Simulation summary

Compound, Symmetry, System, Theory, Remark, Result, lab value
MgRb2Br4, "I4/mmm, tetragonal", -, r2SCAN+rVV10, -, net magnetic moment μ 0.00 μ_B/atom, -
AgMgGaSe3, Cm, -, DD-r2SCANH with spin-orbit coupling, -, theoretical band gap Eg 1.67 eV, -
Al4Cu3O8, "P21/c, monoclinic", -, r2SCAN+U, -, modulus of rigidity 81 GPa; E 210 GPa, -
Al2SbP, I-42d, -, r2SCAN, -, V/N 24.5 Å³/atom, -
SrLiSb, "P63/mmc, hexagonal", -, HSE06, -, theoretical Eg^dir 1.82 eV; theoretical band-gap energy (incl. SOC) 1.19 eV, -
antiferrodistortive TiSrO3, -, (001) facet, r2SCAN, -, γ_surf 1.25 J/m2, -
MoB4, "R-3m, rhombohedral", -, r2SCAN, -, V/N 8.3 Å³/atom, -
Bi3Sr5, "P63/mcm, hexagonal", -, r2SCAN, -, ΔHf -1.09 eV/atom, -
Sc2GeTe4, "R-3m, rhombohedral", -, r2SCAN+rVV10, -, theoretical density 5.49 g/cm³; cohesive energy of the solid 4.19 eV/atom, -
Sn7InCd7Cu16GdTe24S8, "Cm, monoclinic", -, r2SCAN+rVV10, -, theoretical density 5.89 g/cm³; energy above the lowest-energy combination of other phases 64 meV atom⁻¹; cohesive energy of the solid 3.32 eV/atom, -
MnAlSi, P4/nmm, (001) surface, r2SCAN, -, γ_surf 1.67 J/m2, -
L10 PtNi, "P4/mmm, tetragonal", -, OFR2, -, V/N 12.9 Å³/atom, -
rhombohedral Cr2S3, -, -, r2SCAN, -, ΔHf -1.04 eV/atom, "Cr2S3 (phase not stated): formation enthalpy = -110 kcal/mol, or -0.954 eV/atom (298 K)"
Ti2ZnO4, "R3m, rhombohedral", (10-11) facet, r2SCAN, -, γ_surf 1.17 J/m2, -
Pd4YRaGe2Si2, "P4/mmm, tetragonal", (001) facet, r2SCAN, -, γ_surf 0.73 J/m2, -
Ca5Ge2Te2, Cmce, -, r2SCAN, -, theoretical density 3.94 g/cm³; energy above the lowest-energy combination of other phases -24 meV atom⁻¹; cohesive energy of the solid 3.81 eV/atom, -
RbTiTe2, R-3m, -, PBEsol, the magnetic order is undecided, highest magnetic moment on any atom 0.84 Bohr magnetons; saturation magnetisation μ_0M_s 0.00 T; abs((N_↑ − N_↓)/(N_↑ + N_↓)) at EF 0.00 %; energy by which FM order is favored over the best competing order -1 meV per magnetic atom, -
MgBeGeO4, Pnma, -, r2SCANh, -, net magnetic moment μ 0.00 μ_B/atom, -
La7YO12, C2/c, -, HSE06, -, theoretical Eg^dir 4.99 eV; theoretical density 5.84 g/cm³; energy above the lowest-energy combination of other phases 10 meV atom⁻¹, -
ThGe, "I41md, tetragonal", (110) facet, r2SCAN, perhaps lowered by a distortion, γ_surf 1.00 J/m2, -
Pr4O3I4, Pmm2, -, rev-vdW-DF2, 4f moments left out, net magnetic moment μ 0.00 μ_B/atom, -
Lu7NbSn16, P-1, -, r2SCAN, -, ΔHf -0.43 eV/atom, -
Al4Hg2Ti5, "I4/mmm, tetragonal", -, r2SCAN, -, modulus of rigidity 47 GPa; E 122 GPa, -
Ag2Mg4Ba3, "I4/mcm, tetragonal", -, r2SCAN+rVV10, the magnetic order is undecided, highest magnetic moment on any atom 0.07 Bohr magnetons; saturation magnetisation μ_0M_s 0.02 T; abs((N_↑ − N_↓)/(N_↑ + N_↓)) at EF 4 %, -